Simulation summary

Q: What does r2SCAN-D4//ωB97X-D3(BJ) (ωB97X-V for some structures) give for the gas-phase ligand exchange MoO2(acac)2 + BH3 → MoH(O)2(acac) + BH2OC(CH3)(CHC(CH3)(O)) (acac: acetylacetonate) (remark: not checked against measurements)?
A: The singlet TS enthalpy at 298 K with respect to the isolated reactants (step 1 of 2) is -27.4 kJ mol⁻¹.

Task: estimate the ωB97M-V//ωB97X-D3(BJ) result for the gas-phase reaction of Ru(CO)3 with GeH4 giving the oxidative-addition product RuH(GeH3)(CO)3 (remark: this method missed its lab check on activation energies).
Answer: singlet TS enthalpy at 298 K with respect to the isolated reactants (step 2 of 2) -126.0 kJ mol⁻¹

Q: What does PW6B95-D3(BJ)//ωB97X-D3(BJ) give for the vapor-phase exchange reaction [Ir(hfac)(CO)2] + AlCl3 → IrCl(CO)2 + [Al(hfac)Cl2] (hfac: hexafluoroacetylacetonate) (remark: not checked against measurements)?
A: The singlet TS enthalpy at 298 K with respect to the isolated reactants (step 2 of 2) is -74.0 kJ mol⁻¹.

Task: estimate the PBE0-D3(BJ)//ωB97X-D3(BJ) result for the gas-phase oxidative addition Ru(Me-amd)2(CO) + CH4 → RuH(Me-amd)2(CH3)(CO) (Me-amd: N,N'-dimethylacetamidinate) (remark: the same calculation in ωB97M-V missed its lab check on activation energies; one step's saddle wasn't found in DFT).
Answer: singlet TS enthalpy at 298 K with respect to the isolated reactants (step 2 of 2) 105.2 kJ mol⁻¹

Task: estimate the PW6B95-D3(BJ)//ωB97X-D3(BJ) result for the gas-phase reaction Ru(C2H5)Cp(CO)2 + Si(OH)(OSiH3)3 → Ru(C2H5)(OH)(CO)2 + Si(OSiH3)3(cyclo[CHCHCHCHCH]) (second reactant: a molecular model of a lone silanol; surface modeled: silica) (remark: not checked against measurements; another of the model's groups binds in the highest saddle, which may lie too low).
Answer: singlet TS enthalpy at 298 K with respect to the isolated reactants (step 2 of 2) 176.3 kJ mol⁻¹

Q: What does PBE0-D3(BJ)//ωB97X-D3(BJ) give for the vapor-phase ligand metathesis of B(CH2CH3)(CH3)2 with Zn(C2H5)2 giving B(CH2CH3)2(CH3) and Zn(C2H5)(CH3) (remark: not checked against measurements)?
A: The singlet TS enthalpy at 298 K with respect to the isolated reactants (step 2 of 2) is 3.8 kJ mol⁻¹.

Q: What does PW6B95-D3(BJ)//ωB97X-D3(BJ) give for the gas-phase addition reaction of CrO2Cl2 with BCl3 giving CrO(BCl2O)Cl3 (remark: not checked against measurements; part of the path wasn't followed, so the barrier may be higher)?
A: The singlet TS enthalpy at 298 K with respect to the isolated reactants (step 1 of 2) is 49.7 kJ mol⁻¹.

Q: What does r2SCAN-D4//ωB97X-D3(BJ) give for the gas-phase ligand exchange Ir(CH2CHCHCH2)Cp + Al(CH3)3 → Ir(CH2CHCHCH2)(CH3) + Al(CH3)2Cp (remark: not checked against measurements)?
A: The singlet TS enthalpy at 298 K with respect to the isolated reactants (step 1 of 2) is 68.6 kJ mol⁻¹.

Task: estimate the PW6B95-D3(BJ)//ωB97X-D3(BJ) result for the gas-phase ligand exchange Ru(C2H5)Cp(CO)2 + SiH2I2 → RuCpI(CO)2 + SiH2ICH2CH3 (remark: not checked against measurements; DFT didn't confirm the whole path; part of the path wasn't followed, so the barrier may be higher).
Answer: enthalpy change from the separated reactants to the singlet activated complex at 298 K 138.7 kJ mol⁻¹

Q: What does PW6B95-D3(BJ)//ωB97X-D3(BJ) give for the gas-phase ligand-exchange reaction Co(acac)2 + SiCl4 → Co(acac)Cl + SiCl3OC(CH3)(CHC(CH3)(O)) (acac: acetylacetonate) (remark: not checked against measurements)?
A: The ΔH≠ at T = 298 K, quartet spin surface, step 2 of 2, relative to separated reactants is -1.5 kJ mol⁻¹.

Q: What does PBE0-D3(BJ)//ωB97X-D3(BJ) give for the gas-phase reaction Hf(CH3O)(MeCp)2(CH3) + HOSiH2OSiH2OH → Hf(OSiH2OSiH2OH)(CH3O)(MeCp)(CH3) + MeCpH (path: direct proton transfer from the second OH; second reactant: a molecular model of a pair of neighbouring silanols; surface modeled: silica; MeCpH: 1-methylcyclopentadiene) (remark: not checked against measurements; part of the path wasn't followed, so the barrier may be higher)?
A: The singlet TS enthalpy at 298 K with respect to the isolated reactants (step 2 of 2) is 11.5 kJ mol⁻¹.